HSE06 predicts that the (101) surface of TaAl6 (space group I4/mmm) (8.4 Å film) has a DOS within ~0.2 eV of E_F of 0.438 states/eV per atom.
PBEsol+SOC gives an arsenic dopant on an oxygen site (AsO) in MgSeO4 (space group No. 82) (1/16 substitution) (remark: doubtful) a calculated max. energy gap near E_F of 1.243 eV.
TM gives MgPd2 intermetallic (space group No. 62) a DOS within ~0.4 eV of E_F of 0.376 states/eV per atom.
r2SCAN predicts that the yttrium nickel thallium germanide Y2Ni3TlGe4 (space group No. 115) has an average volume per atom of 17.4 Å³ per atom.
MEAM (force field) gives V3Ni2 intermetallic (space group No. 139) a lowest ω_opt(Γ) (< 0 if imaginary) of 88.02 cm⁻¹.
B1WC gives Ga substituting for Al in NaAlI4 (space group I-4) (1 in 8) a calculated max. energy gap near E_F of 4.271 eV and a calculated HOMO-LUMO gap of 4.271 eV.
PBEsol predicts that a chlorine dopant on an oxygen site (ClO) in Ba2MgB2O6 (space group No. 166) (1/24 substitution) has a substitution energy of 5.12 eV.
PBEsol predicts that BaCd (space group Pmma) has a θ_D^el of 153.2 K.
r2SCAN gives the (100) surface of lead tin selenide Pb3SnSe4 (space group No. 139) (film thickness 9.1 Å) a surface energy of 0.24 J/m^2.
r2SCAN+D3(BJ) predicts that the hafnium zirconium titanium sulfide HfZrTiS6 (space group No. 156) has a lattice constant a of 3.581 angstrom and a lattice parameter c of 17.38 angstrom.
MS1 predicts that a (0001) surface slab of CoNi3Cu2 intermetallic (about 12 Å thick, with platinum in place of the outermost nickel) (remark: doubtful) has a spin polarization near the Fermi level of -48.19 %.
r2SCAN predicts that the (001) surface of Nb6Mo5Co intermetallic (space group No. 71) (film thickness 6.7 Å) has a work function of 4.78 eV.
HSE06 gives Ag4AlGaB2S8 (space group C2) an enthalpy of formation of -0.54 eV per atom.
rev-vdW-DF2 gives the (110) surface of CuAl8 intermetallic (space group No. 139) (film thickness 11.9 Å) a work function of 4.47 eV.
PBEsol gives the (0001) surface of Ca2Mg4Zn intermetallic (space group No. 166) (film thickness 7.4 Å) (remark: doubtful) a DOS within ~0.2 eV of E_F of 0.545 states/eV per atom.
SOGGA11 gives CaMgTe2Mo2O12 (space group P-4) a conduction-band effective mass of 1.54 m₀.
PBEsol predicts that Mg3CdHgSeTe4 (space group Cm) has a bulk modulus B_0 of 39 GPa.
MACE-MPA-0 (machine-learned potential) gives the copper manganese bismuth selenide CuMnBiSe3 (space group No. 11) (remark: not the ground state) an average volume per atom of 23.2 Å³ per atom.
PBEsol gives a neutral missing indium atom (VIn) in barium gold indium germanide BaAuIn2Ge (space group No. 107) (vs. pure elements, 25 atoms/cell) an E_form of 1.04 eV.
TASK predicts that the (001) surface of gallium aluminum nitride GaAl4N5 (space group No. 71) (film thickness 21.7 Å) has an ionisation energy of 4.41 eV.
r2SCAN predicts that a phosphorus dopant on a selenium site (PSe) (site 4 of 4) in NbMoS2Se2 (space group No. 6) (1/8 substitution) has a DOS within ~0.4 eV of E_F of 0.350 states/eV per atom.
r2SCAN predicts that HfTa5Mo6 intermetallic (space group No. 71) has a lattice constant a of 4.565 angstrom, a lattice parameter b of 6.461 angstrom, a lattice parameter c of 13.71 angstrom, a density ρ of 13.62 g/cm³, a mean nearest-neighbour distance of 2.776 angstrom and a closest atom–atom distance of 2.767 angstrom.
r2SCAN gives neutral nickel on the copper site (NiCu) in Co4NiCu3 intermetallic (space group No. 166) (vs. pure elements, 32 atoms/cell) an E_form of -0.23 eV.
HSE06 predicts that a sulfur dopant on a selenium site (SSe) in La5CSe4 (space group No. 79) (1/12 substitution) has a substitution energy of -0.29 eV.
HSE12s predicts that neutral silver on the aluminum site (AgAl) (site 1 of 2) in Sc4AgAl3 intermetallic (space group No. 47) (32-atom supercell) has a DOS within ~0.4 eV of E_F of 0.515 states/eV per atom.
PBEsol predicts that the (100) surface of cadmium zinc oxide CdZn2O3 (space group No. 119) (film thickness 6.6 Å) has a calculated E_gap of 0.79 eV.
HSE06 gives the (101) surface of MgHf4Zr5 intermetallic (space group No. 123) (film thickness 9.3 Å) a work function of 3.35 eV.
mBJ gives a gold dopant on a thallium site (AuTl) in cesium sodium thallium fluoride Cs2NaTlF6 (space group No. 225) (1/4 substitution) (remark: doubtful) a calculated max. energy gap near E_F of 2.462 eV.
HSE06 gives a neutral missing magnesium atom (VMg) (6-fold site) in magnesium zinc tin oxide Mg3ZnSn2O8 (space group No. 44) (28-atom supercell) (remark: doubtful) a calculated max. energy gap near E_F of 1.546 eV.
DD-r2SCANH predicts that a nitrogen dopant on an oxygen site (NO) (4-fold site) in potassium lanthanum titanium oxide KLaTi2O6 (space group No. 12) (1/18 substitution) (remark: doubtful) has a calculated max. energy gap near E_F of 4.123 eV.
LDA gives an AlBAs2(100) slab (space group No. 115) (film thickness 12.8 Å) a work function of 4.80 eV.
PBEsol gives the (101) surface of Ti3Ru2 intermetallic (space group No. 123) (film thickness 11.9 Å) a DOS within ~0.2 eV of E_F of 0.788 states/eV per atom.